When an N vacancy near the interface of Si3N4 on the polar faces of GaN (0.8 Å into the GaN from interface 2, the N face, (000-1), of GaN against Si3N4, at a site bonded to 3 Ga + 1 Si) is calculated with HSE06 (remark: one site in one model; not converged with the cell's size; this method missed its lab check), the transition level above valence band of GaN (+1/-1) is 2.33 eV, the transition level below conduction band of GaN (+1/-1) is 0.88 eV, the transition level above valence band of amorphous Si3N4 (+1/-1) is 2.05 eV, the transition level below conduction band of amorphous Si3N4 (+1/-1) is 2.39 eV, the transition level above valence band of GaN (-1/-2) is 3.14 eV and the transition level below conduction band of GaN (-1/-2) is 0.07 eV.